Computed values

Q: What does DFT-LDA give for Al4Pt in Ccce?
A: The mean density of states in a window of roughly ±0.2 eV centred on EF is 0.384 states/eV per atom.

Task: estimate the GGA-PBEsol result for FeCrCN in P3m1 ((0001)-plane biaxial strain: -0.8%).
Answer: mean density of states in a window of roughly ±0.2 eV centred on EF 0.659 states/eV per atom, avg. Fermi velocity vF 2.408 10⁵ m/s, DOS spin polarization near EF -19.18 % and maximum local spin moment 1.230 μ_B

Experimentally, unstrained FePt (CuAuI type, P4/mmm) has an ordered moment of 2.8 μB (for Fe, 300 K, ordered, moment parallel to c, neutron diffraction).
Task: estimate the GGA-PBEsol result for FePt in Pm-3m (same cell size and shape as NiFe).
Answer: mean density of states in a window of roughly ±0.2 eV centred on EF 1.326 states/eV per atom, avg. Fermi velocity vF 4.066 10⁵ m/s, DOS spin polarization near EF -35.37 % and maximum local spin moment 2.096 μ_B

Q: What does WC give for C15 Pt2Gd?
A: The mean density of states in a window of roughly ±0.2 eV centred on EF is 0.437 states/eV per atom and the maximum local spin moment is 7.027 μ_B.

Task: estimate the revTPSS result for GaAlNBi in Pmm2.
Answer: mean density of states in a window of roughly ±0.2 eV centred on EF 0.339 states/eV per atom and avg. Fermi velocity vF 7.459 10⁵ m/s

Q: What does DFT-LDA give for CoAl6 in I4/mmm?
A: The mean density of states in a window of roughly ±0.2 eV centred on EF is 0.432 states/eV per atom.

Q: What does GGA-PBEsol give for RhLaSi3 in I4mm?
A: The mean density of states in a window of roughly ±0.2 eV centred on EF is 0.353 states/eV per atom, the direction-averaged Drude plasma frequency is 4.113 eV, the in-plane Drude plasma frequency is 4.285 eV, the Drude plasma energy ħω_p along the c axis is 3.746 eV, the orientation-averaged ρλ product is 17.06 10⁻¹⁶ Ω m² and the ρλ perpendicular to the c-axis is 15.95 10⁻¹⁶ Ω m².

Q: What does GGA-PBEsol give for MoTi2N3 in Immm (under 8 GPa pressure)?
A: The mean density of states in a window of roughly ±0.2 eV centred on EF is 0.441 states/eV per atom.

Q: What does GGA-PBE give for Ti2CN in Pmmn (+1.6% uniaxial strain along [010])?
A: The mean density of states in a window of roughly ±0.2 eV centred on EF is 0.302 states/eV per atom.

Task: estimate the PW91 result for C54 TiSi2 in Fddd (+2.4% uniaxial strain along [010]) (remark: doubtful: the average over energy may be far from the value at the Fermi level itself, and can even change the other way).
Answer: mean density of states in a window of roughly ±0.2 eV centred on EF 0.381 states/eV per atom

Task: estimate the rev-vdW-DF2 result for stannous sulfide in P63mc.
Answer: mean density of states in a window of roughly ±0.2 eV centred on EF 0.077 states/eV per atom

As measured, NbC (Fm-3m) has a shear modulus of 200 GPa (cubic, 293 K), a Young's modulus of 580 GPa, a C11 of 620 GPa (rock salt, single crystal) and a C12 of 200 GPa (rock salt, single crystal).
Q: What does r2SCAN meta-GGA give for rock salt columbium carbide in Fm-3m?
A: The mean density of states in a window of roughly ±0.2 eV centred on EF is 0.353 states/eV per atom, the avg. Fermi velocity vF is 8.428 10⁵ m/s, the G_VRH is 216.7 GPa, the Young's modulus (Voigt–Reuss–Hill average) is 528.0 GPa, the stiffness matrix element C11 is 680.5 GPa and the stiffness matrix element C12 is 128.4 GPa.

Q: What does LAK give for TlWRb2F6 in Fm-3m?
A: The mean density of states in a window of roughly ±0.2 eV centred on EF is 1.608 states/eV per atom.

Task: estimate the PBE+D3(BJ) result for simple cubic elemental tin (remark: doubtful).
Answer: mean density of states in a window of roughly ±0.2 eV centred on EF 0.576 states/eV per atom

Q: What does PBEsol+U give for VRuO4 in Cmmm ((001)-plane biaxial strain: +0.5%)?
A: The mean density of states in a window of roughly ±0.2 eV centred on EF is 0.550 states/eV per atom, the strain-induced change in total energy is 0.425 meV per atom and the average of the two in-plane principal stresses (tension taken as positive) is 2.127 GPa.

Task: estimate the revPBE result for NaCl-type argentous fluoride (remark: doubtful).
Answer: mean density of states in a window of roughly ±0.2 eV centred on EF 0.156 states/eV per atom